Calculated properties

| Compound | Case | Theory | Remark | Result |
|---|---|---|---|---|
| freestanding ZrO2 membrane with (101) faces and 4 cation layers, derived from the polar oIII polymorph (Pca2_1) | uncapped clean surfaces, c-axis polar | r2SCAN+rVV10 | not checked against measurements | mean bond length of O bound to 2 cations (at the polarization's positive face) 2.00 Å; mean Bader charge of O bound to 2 cations (at the polarization's positive face) -1.26 e; mean bond length of O bound to 3 cations (at the polarization's positive face) 2.14 Å; mean Bader charge of O bound to 3 cations (at the polarization's positive face) -1.32 e |
| free-standing (001) slab of monoclinic (P21/c) Hf0.5Zr0.5O2 with 7 cation layers | alternately stacked hafnium and zirconium planes, uncoated | r2SCAN+rVV10 | not checked against measurements | mean bond length of O bound to 2 cations (at the face with the lower vacuum level) 2.03 Å; mean Bader charge of O bound to 2 cations (at the face with the lower vacuum level) -1.28 e; mean bond length of O bound to 3 cations (at the face with the lower vacuum level) 2.05 Å; mean Bader charge of O bound to 3 cations (at the face with the lower vacuum level) -1.28 e; mean bond length of O bound to 4 cations (at the face with the lower vacuum level) 2.25 Å; mean Bader charge of O bound to 4 cations (at the face with the lower vacuum level) -1.37 e |
| free-standing (110) slab of monoclinic (P21/c) HfO2 with 8 cation layers | clean film held at -1.5% biaxial lattice strain | r2SCAN+rVV10 | not checked against measurements | mean bond length of O bound to 2 cations (at the surface) 1.98 Å; mean Bader charge of O bound to 2 cations (at the surface) -1.24 e; mean bond length of O bound to 3 cations (at the surface) 2.09 Å; mean Bader charge of O bound to 3 cations (at the surface) -1.30 e |